Calculated properties

r2SCAN gives hexagonal Ti2TaO3 [P-62m, hexagonal] (remark: the magnetic order is undecided) a net moment of 0.00 μB/atom. r2SCAN+rVV10 gives tetragonal NiAuZn [P4mm, tetragonal] (metal: Zn) a reduction limit against Zn of 0.26 V, a capacity for Zn of the first step of reduction of 56 mAh/g, an oxidation limit against Zn of 0.26 V and a capacity for Zn of the first step of oxidation of 111 mAh/g. HSE06 predicts that tetragonal Cd7(BF4)2S6 [P-4, tetragonal] has a calculated band gap of 2.44 eV. HSE06 gives monoclinic cupric molybdate [P2_1/m, monoclinic] a calculated band gap of 3.71 eV. r2SCAN+rVV10 gives trigonal Mn2AlN3 [P-3m1, trigonal] a density of 5.55 g/cm³, an energy above competing phases of 118 meV/atom, a cohesive energy of 5.06 eV/atom and a states at Fermi level of 0.15 per eV per atom. r2SCAN gives a hydrogen interstitial defect in orthorhombic Re3Al2Si4 [Fmmm, orthorhombic] a binding energy of one added H atom of -1.45 eV, a volume that one added H atom takes up of 5.8 Å³ and a change of the cell's net moment with one H atom added of 0.00 μB. r2SCAN gives orthorhombic ErLuNi [Pnma, orthorhombic] (remark: 4f moments left out) a net moment of 0.00 μB/atom. r2SCAN gives the (100) surface of PrRu2Si2 [Fddd] a surface energy of 1.73 J/m2. r2SCAN+U predicts that tetragonal TiVO4 [I4_1md, tetragonal] has an energy of formation of -2.86 eV/atom. r2SCAN+rVV10 predicts that trigonal Ti14V8SiCH3Se42 [P3, trigonal] (remark: the magnetic order is undecided) has a net moment of 0.17 μB/atom. r2SCAN+rVV10 predicts that monoclinic Cs2MgSnS4 [C2, monoclinic] has a net moment of 0.00 μB/atom. r2SCAN predicts that tetragonal Na2PtCuAl4Si2 [I4/mmm, tetragonal] has a volume of 17.7 Å³/atom. r2SCAN predicts that orthorhombic WReOs2 [Cmcm, orthorhombic] has a net moment of 0.00 μB/atom. r2SCAN+rVV10 predicts that triclinic BiAs3O6 [P-1, triclinic] has a bulk modulus of 28 GPa. r2SCAN gives Ba3Ta5ReO9(PO4)6 [P1] (remark: the magnetic order is undecided) a net moment of 0.04 μB/atom. r2SCAN predicts that tetragonal Li2BaSr2Sc2O5Te2 [I4/mmm, tetragonal] has a net moment of 0.00 μB/atom. HSE06 predicts that NdZnSbO [P4/nmm] (remark: 4f levels left out) has a calculated band gap of 0.82 eV. r2SCAN predicts that rhombohedral lanthanum aluminium oxide(11-20) surface [R-3c, rhombohedral] (remark: about 1.3 eV less on a face of like energy) has a semilocal electron affinity of 2.26 eV and a semilocal ionisation energy of 6.78 eV. r2SCAN, against HSE06's band edges gives O vacancy in monoclinic Li2ZrO3 [C2/c] a O vacancy's donor level below the conduction-band bottom of 0.88 eV, a defect's acceptor level, above the valence-band top of 5.42 eV and a defect's deepest level, from the nearer band edge of 1.73 eV. r2SCAN gives tetragonal Sr5Si3F [I4/mcm, tetragonal] a shear modulus of 27 GPa and a Young's modulus of 66 GPa. r2SCAN+rVV10 gives orthorhombic MnHf3Se7 [Pnma, orthorhombic] a shear modulus of 27 GPa and a Young's modulus of 67 GPa. r2SCAN+rVV10 predicts that monoclinic RbCuSiS3 [C2/c, monoclinic] has a bulk modulus of 41 GPa. r2SCAN+rVV10 gives orthorhombic Tl5GaS4 [Pmmn, orthorhombic] a calculated band gap of 1.12 eV. r2SCAN gives HgGeF6 [R-3] a shear modulus of 13 GPa and a Young's modulus of 35 GPa.